RPBE on rescaled r2SCAN geometries gives B trapped at a vacancy in W in Pm-3n (the lowest of the inequivalent W sites, vacancies in equilibrium, under 1 bar each of B2H6 and H2, if no compound forms) (remark: not checked against measurements) a log10 of the boron solubility (atoms per host atom) at 100 °C of -23.9, a log10 of the boron solubility (atoms per host atom) at 400 °C of -10.5 and a log10 of the boron solubility (atoms per host atom) at 800 °C of -4.1.
RPBE on rescaled r2SCAN geometries predicts that the B_i defect in niobium disilicide (NbSi2) in P6_222, No. 180 (under 1 bar each of B2H6 and H2, if no compound forms) (remark: not checked against measurements) has a log10 of the boron solubility (atoms per host atom) at 100 °C of -8.2 and a log10 of the boron solubility (atoms per host atom) at 400 °C of -2.5.
RPBE on rescaled r2SCAN geometries predicts that the B_i defect in Al3 Ru2 in I4/mmm, No. 139 (under 1 bar each of B2H6 and H2, if no compound forms) (remark: not checked against measurements; beyond the dilute limit, so only a formal value) has a log10 of the boron solubility (atoms per host atom) at 400 °C of -1.9 and a log10 of the boron solubility (atoms per host atom) at 800 °C of 0.6.
RPBE on rescaled r2SCAN geometries predicts that interstitial B in IrO2 in P42/mnm (under 1 bar each of B2H6 and H2, if no compound forms) (remark: not checked against measurements; beyond the dilute limit, so only a formal value) has a log10 of the boron solubility (atoms per host atom) at 100 °C of 7.0, a log10 of the boron solubility (atoms per host atom) at 400 °C of 5.9 and a log10 of the boron solubility (atoms per host atom) at 800 °C of 5.6.